With HSE06 + SOC, we obtain for free holes in ZrTiSe4 (No. 10) a Seebeck coefficient (1e+18 cm⁻³ doping, 300 K) of 358 μV/K, a Seebeck coefficient (1e+19 cm⁻³ doping, 300 K) of 190 μV/K, a Seebeck coefficient (1e+20 cm⁻³ doping, 300 K) of 86 μV/K and a Seebeck coefficient (1e+21 cm⁻³ doping, 300 K) of 25 μV/K. Calculations on n-type conduction in monoclinic Rb2KYF6 with HSE06 + SOC yield a Seebeck coefficient (1e+18 cm⁻³ doping, 600 K) of -503 μV/K, a Seebeck coefficient (1e+19 cm⁻³ doping, 600 K) of -307 μV/K and a Seebeck coefficient (1e+20 cm⁻³ doping, 600 K) of -131 μV/K. With r2SCAN meta-GGA, we obtain for LiInS2 (Pna21) a largest component of the Pockels tensor of 1.78 pm/V, a maximum electro-optic figure of merit n³r of 17.9 pm/V and a max. EO figure of merit n³r/εr (εr parallel to the field) of 2.27 pm/V. Calculations on Pb2TeO5 (No. 15) with r2SCAN meta-GGA yield a shortest Te–O bond length of 1.90 Å and a shortest Pb–O bond length of 2.38 Å.